First-principles data

CaO (space group F-43m) by RPA@r²SCAN -> total energy with respect to the NaCl-type structure 284.2 meV/atom
SrO (space group Pm-3m) by r²SCAN+SOC -> total energy with respect to the NaCl-type structure 380.9 meV/atom